Computed values

Au impurity in the Σ17 (410)/[001] symmetrical tilt grain boundary of fcc Cu (solute on the Cu site 2.2 Å away from the interface plane, boundary area of 0.79 nm² per solute atom) was studied in DFT (r2SCAN) (remark: this method missed its lab check), where its impurity segregation energy with respect to the substitutional position in bulk Cu (negative = attractive) equals -0.21 eV.